Relaxed structures from a DFT study of these cases:
- a Ga vacancy with added H near the interface of amorphous SiO2 on β-Ga2O3(-201)
- a Ga vacancy near the interface of amorphous SiO2 on β-Ga2O3(-201)

They can include metastable forms and reference structures, such as a clean host or a free molecule. Learned potentials proposed many of the starting structures, and made any amorphous part.

A periodic cell (Ga59HO156Si33, charge +2), relaxed in r2SCAN:
249
Lattice="10.5862 0 0 0.3246 10.5813 0 0 0 27.0751" pbc="T T T"
Ga 4.108 6.826 0.302
Ga 8.007 0.586 0.373
Ga 10.272 2.886 0.637
Ga 1.769 4.756 0.688
O 9.789 1.105 0.855
O 3.521 5.16 0.86
O 5.83 7.161 0.913
O 8.066 9.387 0.903
O 1.429 3.027 1.139
O 8.985 6.536 1.074
O 2.077 0.324 1.231
Ga 6.391 8.827 1.297
O 10.781 8.876 1.279
O 6.96 1.625 1.431
O 3.047 7.985 1.398
O 4.124 2.375 1.482
O 6.306 4.474 1.473
O 5.152 10.097 1.531
O 9.088 3.849 1.599
O 0.854 5.95 1.727
Ga 4.566 4.084 2.214
Ga 0.16 0.074 2.279
Ga 5.325 1.205 2.331
Ga 7.453 3.231 2.306
Ga 6.594 6.101 2.343
Ga 9.049 8.441 2.269
Ga 2.482 2.087 2.406
Ga 1.489 7.537 2.433
Ga 3.532 9.598 2.405
Ga 9.707 5.446 2.547
O 7.21 7.989 2.984
O 0.798 1.509 3.336
O 1.719 9.305 3.339
O 9.535 10.04 3.276
O 2.995 3.666 3.422
O 5.095 5.668 3.415
O 10.059 7.276 3.43
O 3.493 0.731 3.454
O 5.791 2.866 3.46
O 7.967 5.306 3.472
O 6.355 0.106 3.668
O 8.527 2.285 3.687
O 4.525 8.543 3.705
O 10.711 4.381 3.788
O 2.315 6.544 3.831
Ga 8.038 0.599 4.151
Ga 10.234 2.67 4.205
Ga 1.852 4.813 4.229
Ga 6.198 9.034 4.239
Ga 4.051 6.866 4.264
Ga 1.564 9.409 5.213
Ga 3.401 0.935 5.279
Ga 5.593 3.071 5.252
Ga 7.788 5.183 5.302
Ga 9.964 7.297 5.282
O 5.071 1.409 5.892
O 7.265 3.532 5.92
O 9.452 5.655 5.943
O 1.035 7.782 5.905
O 3.22 9.848 5.89
O 0.071 0.024 6.02
O 2.244 2.142 6.05
O 8.749 8.476 6.016
O 7.894 0.693 6.053
O 10.074 2.79 6.097
O 4.448 4.243 6.099
O 1.691 4.921 6.114
O 6.603 6.378 6.06
O 3.876 7.025 6.128
O 6.03 9.138 6.085
Ga 6.105 0.335 7.049
Ga 9.418 10.028 6.999
Ga 0.697 1.56 7.058
Ga 8.309 2.434 7.104
Ga 2.885 3.661 7.08
Ga 10.499 4.542 7.116
Ga 5.062 5.77 7.101
Ga 2.1 6.656 7.09
Ga 7.233 7.872 7.079
Ga 4.261 8.784 7.102
O 7.632 9.647 8.041
O 9.476 1.175 8.147
O 1.109 3.295 8.128
O 0.549 6.076 8.148
O 5.481 7.55 8.13
O 2.724 8.187 8.145
O 6.762 1.804 8.196
O 8.938 3.95 8.184
O 3.302 5.423 8.154
O 4.914 10.32 8.175
O 1.701 0.504 8.305
O 3.889 2.603 8.347
O 10.382 8.973 8.288
O 6.074 4.737 8.379
O 8.209 6.843 8.434
Ga 9.955 7.27 8.846
Ga 1.516 9.398 8.77
Ga 3.382 0.929 8.917
Ga 5.581 3.042 8.875
Ga 7.771 5.123 8.976
Ga 7.444 9.838 9.81
Ga 5.264 7.698 9.947
Ga 9.308 1.315 9.999
Ga 0.976 3.393 9.974
Ga 3.133 5.551 9.991
O 0.4 1.761 10.594
O 2.637 3.887 10.594
O 4.82 6.054 10.62
H 7.67 7.502 10.573
O 6.97 8.18 10.576
O 1.373 9.476 10.628
O 9.071 10.196 10.582
O 5.481 3.161 10.75
O 9.877 7.42 10.694
O 3.164 1.127 10.756
O 10.366 4.564 10.777
O 7.548 5.097 10.847
O 2.007 6.77 10.795
O 4.241 8.925 10.79
O 8.179 2.385 11.027
O 6.137 0.152 11.096
Ga 10.323 9.095 11.483
Ga 5.838 4.837 11.649
Ga 0.388 6.158 11.673
Ga 2.648 8.379 11.665
Ga 8.841 4.015 11.796
Ga 1.419 0.73 11.883
Ga 3.579 2.826 11.919
Ga 6.488 1.993 11.965
Ga 4.495 10.546 11.994
O 10.335 0.061 12.631
O 4.789 1.626 12.742
Ga 7.133 9.89 12.71
O 2.832 10.001 12.7
O 4.298 4.459 12.766
O 0.57 7.903 12.834
O 1.961 2.31 12.896
O 1.437 5.133 12.942
O 9.328 5.603 12.902
O 8.239 8.419 12.942
O 6.36 6.843 13.004
O 6.893 3.704 13.12
O 3.466 7.311 13.057
O 7.488 0.878 13.287
O 9.707 2.951 13.269
O 5.505 9.566 13.392
Ga 9.251 1.203 13.491
Ga 3.101 5.601 13.51
Ga 0.828 3.536 13.67
O 7.466 7.423 13.714
Ga 4.954 7.932 13.845
Si 8.707 6.189 14.232
Si 0.467 7.946 14.457
Si 6.885 3.845 14.77
O 9.62 7.28 14.973
O 0.781 9.43 14.966
O 7.796 5.192 15.076
O 1.524 6.914 15.072
O 0.651 4.246 15.362
O 9.304 0.607 15.47
O 7.562 2.547 15.465
O 5.44 4.048 15.466
O 4.918 7.271 15.487
O 3.091 5.223 15.554
Si 1.442 5.522 15.91
Si 0.493 10.523 16.11
O 1.183 1.182 16.294
Si 8.071 1.33 16.385
O 3.169 2.891 16.379
Si 4.121 4.185 16.378
Si 4.903 8.091 16.849
O 3.958 9.431 16.822
O 6.905 0.351 16.892
O 6.45 8.505 17.161
Si 2.135 2.068 17.311
O 0.922 5.897 17.361
O 0.376 9.671 17.448
O 8.936 1.783 17.648
O 4.415 4.673 17.887
Si 6.794 9.819 18.038
O 4.259 7.232 18.065
O 3.118 1.147 18.17
O 8.069 4.149 18.174
O 1.291 2.977 18.343
Si 3.834 10.184 18.276
Si 10.749 6.291 18.749
O 9.127 6.435 18.686
Si 4.848 5.947 18.842
O 6.453 6.128 18.799
O 5.385 10.151 18.824
Si 8.452 2.739 18.861
Si 0.961 9.274 18.928
O 8.03 9.557 19.043
Si 7.885 5.474 19.102
O 2.549 9.55 19.057
O 0.751 7.706 19.205
O 7.101 2.142 19.528
O 9.716 2.851 19.847
Si 0.62 3.483 19.752
O 0.538 5.098 19.753
O 10.559 10.135 19.881
O 4.277 5.898 20.343
Si 9.015 9.809 20.322
O 7.892 4.984 20.636
Si 6.935 1.554 21.052
O 1.404 3.082 21.073
O 8.092 0.449 21.162
O 5.474 0.9 21.252
O 9.125 8.541 21.318
O 3.313 10.29 21.718
Si 7.292 4.367 22.023
Si 4.381 5.604 21.962
O 7.317 2.75 22.055
Si 4.136 0.823 22.166
O 3.537 2.304 22.19
O 5.73 4.74 22.16
Si 2.336 3.348 22.368
O 3.025 4.808 22.369
O 0.903 8.782 22.543
Si 9.845 8.641 22.783
Si 2.172 9.783 22.827
O 4.515 6.899 22.924
O 8.269 4.92 23.17
O 1.19 0.589 23.303
O 9.293 9.992 23.504
O 9.338 7.332 23.587
O 4.582 0.504 23.684
O 1.461 3.101 23.733
O 3.079 9.203 24.028
Si 8.27 6.219 24.137
O 6.735 6.646 24.244
Si 0.915 1.722 24.4
Si 5.225 7.187 24.391
O 9.921 1.601 24.746
O 5.534 8.763 24.692
Si 4.419 9.903 24.655
Si 9.002 0.236 24.893
O 8.706 5.796 25.619
O 4.283 6.658 25.58
O 7.678 0.706 25.66
O 1.655 1.423 25.828
O 9.942 9.698 25.92
O 4.088 10.494 26.128
O 0.242 7.216 26.322
O 1.823 9.358 26.343
Si 2.262 0.166 26.669
O 10.711 4.625 26.72
Si 0.386 8.77 26.696
Si 9.786 6.033 26.769

A periodic cell (Ga59HO156Si33, charge +1, net moment 1 μB), relaxed in r2SCAN:
249
Lattice="10.5862 0 0 0.3246 10.5813 0 0 0 27.0751" pbc="T T T"
Ga 4.109 6.836 0.314
Ga 8.005 0.591 0.383
Ga 10.272 2.892 0.652
Ga 1.77 4.764 0.697
O 9.79 1.109 0.852
O 3.524 5.165 0.856
O 5.833 7.169 0.917
O 8.063 9.392 0.905
O 1.436 3.029 1.128
O 8.981 6.54 1.074
O 2.077 0.327 1.229
Ga 6.39 8.835 1.323
O 10.779 8.882 1.279
O 6.955 1.636 1.428
O 3.046 7.996 1.397
O 4.126 2.379 1.483
O 6.306 4.479 1.476
O 5.148 10.106 1.531
O 9.084 3.86 1.597
O 0.85 5.968 1.715
Ga 4.567 4.089 2.223
Ga 0.163 0.077 2.285
Ga 5.325 1.21 2.342
Ga 7.452 3.236 2.316
Ga 6.595 6.106 2.349
Ga 9.049 8.449 2.277
Ga 2.483 2.093 2.408
Ga 1.492 7.543 2.444
Ga 3.535 9.603 2.419
Ga 9.706 5.457 2.556
O 7.213 7.994 2.989
O 0.798 1.522 3.323
O 1.722 9.312 3.341
O 9.535 10.048 3.272
O 2.993 3.675 3.414
O 5.095 5.675 3.416
O 10.06 7.283 3.431
O 3.495 0.738 3.458
O 5.789 2.87 3.465
O 7.966 5.311 3.474
O 6.365 0.101 3.658
O 8.535 2.281 3.676
O 4.539 8.54 3.698
O 0.137 4.383 3.768
O 2.332 6.541 3.818
Ga 8.041 0.602 4.165
Ga 10.237 2.678 4.208
Ga 1.858 4.818 4.242
Ga 4.059 6.871 4.286
Ga 6.204 9.038 4.26
Ga 1.565 9.417 5.227
Ga 3.403 0.937 5.291
Ga 5.591 3.079 5.263
Ga 7.782 5.199 5.312
Ga 9.961 7.311 5.292
O 5.08 1.407 5.881
O 7.271 3.537 5.901
O 9.456 5.66 5.926
O 1.046 7.777 5.881
O 3.23 9.844 5.88
O 0.063 0.04 5.994
O 2.245 2.148 6.047
O 8.737 8.491 6.003
O 7.89 0.698 6.054
O 10.08 2.81 6.085
O 4.443 4.257 6.091
O 1.695 4.93 6.113
O 6.594 6.393 6.061
O 3.879 7.036 6.141
O 6.026 9.144 6.095
Ga 9.42 10.038 7.005
Ga 6.101 0.345 7.071
Ga 0.692 1.566 7.063
Ga 8.306 2.45 7.103
Ga 2.886 3.669 7.091
Ga 10.499 4.552 7.118
Ga 5.059 5.777 7.123
Ga 2.095 6.669 7.107
Ga 7.229 7.885 7.096
Ga 4.254 8.793 7.133
O 7.623 9.648 8.049
O 9.495 1.204 8.109
O 1.118 3.305 8.119
O 0.541 6.086 8.133
O 2.708 8.203 8.147
O 6.763 1.822 8.189
O 8.934 3.966 8.169
O 3.303 5.429 8.155
O 5.485 7.561 8.158
O 10.404 8.956 8.239
O 4.904 10.334 8.167
O 1.701 0.492 8.293
O 3.904 2.603 8.337
O 6.085 4.731 8.364
O 8.211 6.848 8.425
Ga 1.502 9.402 8.829
Ga 3.373 0.939 8.921
Ga 5.585 3.05 8.911
Ga 9.956 7.278 8.861
Ga 7.771 5.133 8.991
Ga 7.483 9.836 9.834
Ga 9.336 1.353 9.975
Ga 1.002 3.405 9.974
Ga 3.15 5.553 10.005
Ga 5.288 7.694 9.992
O 9.152 10.227 10.434
O 0.436 1.767 10.559
O 2.668 3.876 10.579
O 4.84 6.033 10.607
H 7.706 7.496 10.647
O 10.38 4.567 10.749
O 9.868 7.411 10.691
O 7.004 8.177 10.65
O 1.329 9.47 10.67
O 3.179 1.111 10.75
O 5.493 3.171 10.774
O 7.557 5.101 10.847
O 2.011 6.759 10.788
O 4.221 8.903 10.798
O 8.196 2.393 11.017
O 6.172 0.147 11.104
Ga 10.214 9.105 11.567
Ga 5.859 4.867 11.718
Ga 0.382 6.161 11.677
Ga 2.599 8.376 11.712
Ga 8.863 4.02 11.786
Ga 1.438 0.721 11.871
Ga 3.591 2.814 11.928
Ga 6.49 1.983 11.979
Ga 4.532 10.51 11.99
O 10.363 0.13 12.63
O 4.784 1.598 12.743
Ga 7.23 9.846 12.728
O 2.859 10.009 12.71
O 4.278 4.442 12.776
O 0.66 7.88 12.817
O 1.966 2.308 12.881
O 1.43 5.117 12.942
O 9.354 5.575 12.884
O 8.766 8.932 12.857
O 6.198 6.563 13.032
O 6.877 3.684 13.126
O 3.44 7.31 13.092
O 7.453 0.922 13.312
O 9.701 2.956 13.266
O 5.581 9.473 13.325
Ga 9.223 1.214 13.475
Ga 3.085 5.593 13.505
O 7.352 7.245 13.54
Ga 0.822 3.521 13.663
Ga 4.992 7.862 13.82
Si 8.589 6.233 14.125
Si 0.407 7.926 14.426
Si 6.89 3.848 14.774
O 9.531 7.306 14.877
O 0.752 9.405 14.953
O 7.832 5.155 15.056
O 1.431 6.888 15.097
O 0.682 4.174 15.38
O 9.291 0.603 15.477
O 7.538 2.546 15.495
O 5.438 4.058 15.473
O 4.917 7.272 15.492
O 3.075 5.236 15.565
Si 1.412 5.49 15.907
Si 0.479 10.506 16.085
O 1.178 1.163 16.282
Si 8.062 1.322 16.384
O 3.17 2.889 16.382
Si 4.111 4.193 16.369
Si 4.895 8.091 16.845
O 3.953 9.434 16.823
O 6.895 0.347 16.905
O 6.437 8.502 17.183
Si 2.119 2.064 17.291
O 0.899 5.843 17.373
O 0.37 9.668 17.44
O 8.922 1.767 17.66
O 4.401 4.673 17.889
Si 6.779 9.821 18.046
O 4.249 7.237 18.069
O 3.092 1.145 18.17
O 8.06 4.143 18.184
O 1.272 2.967 18.335
Si 3.821 10.186 18.272
Si 10.739 6.274 18.746
O 9.117 6.431 18.702
Si 4.837 5.947 18.834
O 6.443 6.122 18.805
O 5.369 10.162 18.832
Si 8.442 2.73 18.861
Si 0.955 9.262 18.91
Si 7.874 5.469 19.105
O 2.541 9.541 19.058
O 8.009 9.558 19.06
O 0.749 7.692 19.189
O 7.091 2.143 19.541
Si 0.608 3.474 19.743
O 0.523 5.09 19.768
O 9.704 2.843 19.853
O 10.556 10.116 19.877
O 4.274 5.897 20.343
Si 9.012 9.806 20.321
O 7.88 4.983 20.644
Si 6.941 1.548 21.06
O 1.396 3.069 21.065
O 8.109 0.454 21.168
O 5.486 0.879 21.272
O 9.114 8.542 21.325
O 3.314 10.279 21.718
Si 7.286 4.362 22.027
Si 4.376 5.598 21.957
O 7.312 2.745 22.068
Si 4.134 0.817 22.164
O 3.539 2.3 22.164
O 5.723 4.733 22.169
Si 2.333 3.338 22.353
O 3.02 4.8 22.361
O 0.896 8.777 22.547
Si 9.837 8.64 22.786
Si 2.168 9.776 22.824
O 4.508 6.89 22.926
O 8.261 4.917 23.176
O 1.187 0.584 23.294
O 9.289 9.991 23.511
O 9.329 7.331 23.591
O 4.555 0.518 23.693
O 1.468 3.091 23.725
O 3.072 9.197 24.027
Si 8.266 6.215 24.143
O 6.729 6.641 24.253
Si 0.921 1.714 24.396
Si 5.221 7.188 24.39
O 9.928 1.599 24.745
O 5.536 8.768 24.66
Si 4.412 9.9 24.652
Si 9.003 0.238 24.899
O 8.707 5.793 25.623
O 4.281 6.679 25.587
O 7.681 0.715 25.665
O 1.669 1.414 25.817
O 9.94 9.7 25.924
O 4.09 10.475 26.132
O 0.234 7.22 26.317
O 1.818 9.358 26.339
Si 2.264 0.16 26.672
O 10.713 4.63 26.722
Si 0.382 8.771 26.701
Si 9.786 6.034 26.776

A periodic cell (Ga59HO156Si33, charge +2), relaxed in r2SCAN:
249
Lattice="10.5862 0 0 0.3246 10.5813 0 0 0 27.0751" pbc="T T T"
Ga 4.113 6.823 0.293
Ga 8.012 0.58 0.369
Ga 10.275 2.883 0.622
Ga 1.772 4.753 0.678
O 9.792 1.103 0.855
O 3.524 5.157 0.855
O 5.834 7.154 0.912
O 8.07 9.382 0.901
O 1.429 3.027 1.138
O 8.991 6.533 1.071
O 2.079 0.323 1.233
Ga 6.396 8.82 1.289
O 10.784 8.873 1.276
O 6.966 1.615 1.434
O 3.054 7.98 1.394
O 4.128 2.369 1.478
O 6.31 4.467 1.47
O 5.158 10.09 1.531
O 9.095 3.841 1.597
O 0.862 5.944 1.725
Ga 4.568 4.079 2.206
Ga 0.165 0.07 2.272
Ga 5.328 1.198 2.328
Ga 7.457 3.224 2.299
Ga 6.598 6.095 2.338
Ga 9.054 8.435 2.264
Ga 2.484 2.082 2.399
Ga 1.495 7.532 2.424
Ga 3.537 9.592 2.399
Ga 9.713 5.441 2.539
O 7.214 7.983 2.981
O 0.803 1.504 3.334
O 1.727 9.299 3.334
O 9.54 10.035 3.273
O 2.999 3.661 3.417
O 5.101 5.66 3.414
O 10.062 7.27 3.428
O 3.5 0.727 3.452
O 5.793 2.859 3.457
O 7.972 5.301 3.467
O 6.355 0.102 3.673
O 8.527 2.283 3.689
O 4.528 8.539 3.706
O 10.713 4.382 3.788
O 2.319 6.542 3.828
Ga 8.04 0.593 4.14
Ga 10.238 2.668 4.189
Ga 1.858 4.809 4.221
Ga 6.203 9.025 4.236
Ga 4.056 6.86 4.26
Ga 5.596 3.065 5.247
Ga 1.575 9.397 5.205
Ga 3.416 0.924 5.276
Ga 7.791 5.179 5.294
Ga 9.97 7.285 5.278
O 5.082 1.404 5.901
O 7.267 3.528 5.918
O 9.454 5.646 5.946
O 1.04 7.774 5.903
O 3.228 9.842 5.892
O 0.08 0.013 6.007
O 7.899 0.685 6.047
O 2.261 2.136 6.046
O 8.752 8.463 6.014
O 10.084 2.785 6.086
O 4.454 4.235 6.098
O 1.7 4.912 6.109
O 6.609 6.37 6.063
O 3.883 7.015 6.125
O 6.036 9.13 6.085
Ga 0.713 1.55 7.034
Ga 9.426 10.012 6.98
Ga 6.115 0.325 7.052
Ga 8.317 2.426 7.08
Ga 2.896 3.654 7.08
Ga 10.51 4.532 7.107
Ga 5.067 5.762 7.1
Ga 2.108 6.646 7.085
Ga 7.236 7.865 7.082
Ga 4.27 8.774 7.101
O 7.635 9.641 8.045
O 9.492 1.165 8.11
O 1.118 3.287 8.12
O 0.555 6.067 8.139
O 5.486 7.538 8.131
O 2.733 8.177 8.139
O 6.789 1.792 8.216
O 8.948 3.924 8.19
O 3.309 5.413 8.156
O 4.923 10.314 8.181
O 1.705 0.498 8.297
O 10.39 8.966 8.276
O 3.902 2.594 8.352
O 6.079 4.722 8.374
O 8.216 6.831 8.434
Ga 9.964 7.262 8.84
Ga 1.525 9.387 8.757
Ga 3.383 0.923 8.918
Ga 5.594 3.028 8.881
Ga 7.777 5.111 8.958
Ga 7.422 9.851 9.817
Ga 9.339 1.29 9.935
Ga 0.98 3.402 9.964
Ga 3.148 5.539 9.997
Ga 5.274 7.681 9.952
O 0.402 1.766 10.582
O 2.646 3.872 10.586
O 4.841 6.03 10.618
H 7.692 7.519 10.552
O 6.976 8.179 10.567
O 1.382 9.466 10.612
O 9.074 10.196 10.552
O 9.883 7.419 10.684
O 3.154 1.115 10.756
O 5.533 3.135 10.758
O 10.378 4.591 10.751
O 7.551 5.039 10.832
O 2.018 6.761 10.788
O 4.246 8.909 10.787
O 6.13 0.151 11.126
O 8.307 2.266 11.213
Ga 10.329 9.089 11.466
Ga 5.839 4.819 11.676
Ga 0.407 6.169 11.685
Ga 2.651 8.364 11.665
Ga 8.874 4.082 11.799
Ga 1.426 0.71 11.875
Ga 6.417 1.992 12.035
Ga 3.53 2.827 11.952
Ga 4.487 10.528 11.992
O 10.32 0.072 12.59
O 2.825 9.982 12.696
O 4.726 1.619 12.766
O 4.276 4.45 12.764
O 0.58 7.909 12.824
Ga 7.12 9.889 12.761
O 1.926 2.298 12.899
O 1.443 5.115 12.94
O 9.323 5.662 12.884
O 8.225 8.415 12.934
Ga 9.144 1.368 12.954
O 6.353 6.841 13.006
O 3.478 7.293 13.047
O 6.866 3.695 13.138
O 7.442 0.891 13.332
O 9.7 3.057 13.268
O 5.484 9.563 13.403
Ga 3.093 5.6 13.546
Ga 0.832 3.533 13.717
O 7.458 7.429 13.717
Ga 4.946 7.925 13.863
Si 8.711 6.205 14.239
Si 0.477 7.965 14.457
Si 6.891 3.832 14.8
O 1.529 6.907 15.047
O 9.628 7.294 14.971
O 0.808 9.44 14.95
O 7.802 5.192 15.064
O 0.647 4.264 15.388
O 7.569 2.547 15.486
O 5.436 4.049 15.477
O 4.909 7.273 15.501
O 9.248 0.49 15.563
O 3.091 5.223 15.568
Si 1.443 5.54 15.929
Si 0.447 10.513 16.11
O 1.14 1.186 16.299
Si 8.078 1.299 16.387
O 3.149 2.888 16.383
Si 4.115 4.17 16.394
O 3.94 9.431 16.838
O 6.851 0.393 16.919
Si 4.891 8.098 16.865
O 6.433 8.522 17.171
Si 2.1 2.059 17.308
O 0.922 5.942 17.37
O 0.441 9.615 17.437
O 8.909 1.79 17.669
O 4.411 4.664 17.899
Si 6.772 9.844 18.045
O 4.244 7.224 18.068
O 3.083 1.143 18.174
O 8.064 4.172 18.176
O 1.274 2.985 18.344
Si 3.818 10.186 18.292
O 9.124 6.454 18.698
Si 4.845 5.947 18.845
O 6.447 6.142 18.795
Si 10.745 6.307 18.768
O 5.365 10.157 18.843
Si 8.432 2.756 18.862
Si 0.974 9.266 18.935
O 8.014 9.574 19.043
Si 7.88 5.492 19.107
O 2.56 9.539 19.101
O 0.755 7.706 19.257
O 7.077 2.183 19.546
Si 0.602 3.485 19.753
O 0.531 5.101 19.754
O 9.694 2.869 19.856
O 10.557 10.147 19.859
O 4.28 5.894 20.348
Si 9.015 9.83 20.307
O 7.875 5.005 20.642
Si 6.938 1.573 21.059
O 1.388 3.089 21.078
O 8.105 0.475 21.15
O 5.484 0.905 21.273
O 9.122 8.566 21.311
O 3.318 10.301 21.726
Si 7.289 4.377 22.028
Si 4.378 5.607 21.966
O 7.32 2.762 22.073
Si 4.138 0.837 22.171
O 3.534 2.317 22.179
O 5.726 4.745 22.182
Si 2.33 3.356 22.363
O 3.019 4.817 22.372
O 0.903 8.795 22.539
Si 9.845 8.659 22.771
Si 2.174 9.793 22.826
O 4.512 6.909 22.923
O 8.273 4.936 23.169
O 1.186 0.596 23.307
O 9.298 10.01 23.501
O 9.339 7.352 23.583
O 4.568 0.529 23.698
O 1.465 3.108 23.738
O 3.075 9.213 24.033
Si 8.273 6.237 24.129
O 6.738 6.665 24.243
Si 0.92 1.73 24.402
Si 5.226 7.199 24.384
O 5.532 8.775 24.686
Si 4.416 9.914 24.655
O 9.928 1.61 24.764
Si 9.006 0.244 24.892
O 8.709 5.81 25.613
O 4.288 6.665 25.575
O 7.68 0.712 25.66
O 1.662 1.43 25.832
O 9.938 9.699 25.92
O 4.091 10.492 26.137
O 0.251 7.216 26.322
O 1.822 9.364 26.344
Si 2.264 0.17 26.668
O 10.712 4.625 26.715
Si 0.386 8.772 26.691
Si 9.789 6.036 26.761
